First-principles data

Substitutional Sb on the Si site (SbSi) in tetragonal zirconium silicon sulfide (ZrSiS) (P4/nmm) (1 out of 8) was studied in DFT-LDA (remark: doubtful: it includes the strain energy of another functional's geometry), where its substitutional energy equals 1.5 eV.

Within r2SCAN meta-GGA, Cs2NaFeBr6 (I4/mmm) (remark: not the ground state) is found to have an a of 7.743 angstrom and a c of 10.95 angstrom.

Within GGA-PBEsol, tetragonal Ti₂PdZn (I4/mmm) is found to have a density of states N(E) averaged over approximately E_F ± 0.2 eV of 1.107 states/eV per atom and an average v_F of 3.788 10⁵ m/s.

Be substituting for Se (site 1 of 2) in γ-InSe (R3m) (1 in 14) was studied in HLE16 (remark: doubtful), where its computed widest DOS gap near the Fermi level E_F equals 0.699 eV. When undoped InSe (γ, R3m) is measured, the band gap is 1.29 eV.

Within r2SCANh, neutral O in an interstitial position (Oᵢ) in trigonal Hf₂Zr₂TiSe₁₀ (P3m1) (45-atom simulation cell) is found to have a computed widest DOS gap near the Fermi level E_F of 0.673 eV and a computed HOMO-LUMO energy gap ΔE_HL of 0.673 eV.

A (010)-oriented surface of monoclinic La₃PSe₂ (C2/m) (d_slab = 19.1 Å) was studied in HSE06 hybrid DFT (remark: doubtful: it includes the strain energy of another functional's geometry), where its specific surface energy equals 1.2 J m⁻².

Within mBEEF, N substituting for P in a sheet of CrPO5 (1 in 4) is found to have an electron affinity (EA) of 6.3 eV.

Within BEEF-vdW, a (001)-oriented surface of orthorhombic CoPd₂ (Immm) (d_slab = 4.0 Å) is found to have a WF of 4.8 eV.

Within HSE06+D3, a free-standing 2D crystal of monoclinic In₃Ga₃SeTe₅ (Cm) (1-layer) is found to have a computed bandgap of 2.1 eV.

Within GGA-PBEsol, a neutral vacancy on the Cu sublattice (VCu) in tetragonal Zr₂CuAs₄ (P4̄m2) (28-atom simulation cell) is found to have a density of states N(E) averaged over approximately E_F ± 0.4 eV of 0.269 states/eV per atom.

A (112̄0)-oriented surface of hexagonal SrHOI (P6₃mc) (d_slab = 8.4 Å) was studied in HISS, where its ionisation energy equals 6.8 eV.

Substitutional Mn on the Nb site (MnNb) in 2H-niobium disulfide (1 out of 8) was studied in HSE06 hybrid DFT, where its highest spin moment of any atom equals 3.292 μB.

Within r2SCAN+D3(BJ), S substituting for I in RbSr2O6I (R-3) (1 in 4) is found to have a total spin magnetic moment of the cell of 1 μB and a highest spin moment of any atom of 0.155 μB.

B substituting for C in HfTaCN (P3m1) (1 in 9) was studied in GGA-PBEsol, where its substitutional energy equals 0.9 eV.

Substitutional Ta on the vanadium site (Ta_V) in tetragonal YV₄Fe₈ (I4/mmm) (1 out of 8) was studied in r2SCAN-L (remark: doubtful), where its density of states N(E) averaged over approximately E_F ± 0.4 eV equals 0.991 states/eV per atom, its spin polarisation of the electronic states near the Fermi level equals -2.46 %, its total spin magnetic moment of the cell equals 18.7 μB and its highest spin moment of any atom equals 1.817 μB.

Within GGA-PBEsol, a neutral vacancy on the Y sublattice (VY) in tetragonal YCu₂Ga₂ (I4/mmm) (25-atom simulation cell) is found to have a density of states N(E) averaged over approximately E_F ± 0.4 eV of 0.491 states/eV per atom.